| Compound | Symmetry | Case | Functional | Result |
|---|---|---|---|---|
| MgZrGa6 | C2/m | C2/m order | GAM | density of electronic states g(E) within roughly 0.4 eV on either side of the Fermi level 0.376 states/eV per atom; energy relative to the P4/mmm ordering 0.000 meV/atom |
| In2BPAs2 | Pm | - | HSE06 | density of electronic states g(E) within roughly 0.4 eV on either side of the Fermi level 0.040 states/eV per atom |
| V2Pt2S6TeSe | P1 | spins ferromagnetic | r²SCAN | density of electronic states g(E) within roughly 0.4 eV on either side of the Fermi level 0.246 states/eV per atom; spin polarization near the Fermi level 55.85 %; maximum atom-resolved spin moment 1.228 Bohr magnetons |
| NiPdZn10 | Imm2 | +0.75% uniaxial strain along [010] | r²SCAN | density of electronic states g(E) within roughly 0.4 eV on either side of the Fermi level 0.274 states/eV per atom; strain-induced change in total energy 0.364 meV/atom; applied uniaxial stress (σ > 0 for tension) 1.064 GPa |
| P2Sc3Ti | P6_3/mmc | at 6 GPa | PBEsol | density of electronic states g(E) within roughly 0.4 eV on either side of the Fermi level 0.790 states/eV per atom |
| silver gallium selenide | Ama2 | - | LDA | density of electronic states g(E) within roughly 0.4 eV on either side of the Fermi level 0.181 states/eV per atom |
| BiIn4Sb3Sn4 | Cm | - | MS0 | density of electronic states g(E) within roughly 0.4 eV on either side of the Fermi level 0.422 states/eV per atom |
| Fe2Li2O5Se2Sr3 | I4/mmm | - | TASK | density of electronic states g(E) within roughly 0.4 eV on either side of the Fermi level 0.126 states/eV per atom; spin polarization near the Fermi level -67.74 %; maximum atom-resolved spin moment 4.163 Bohr magnetons |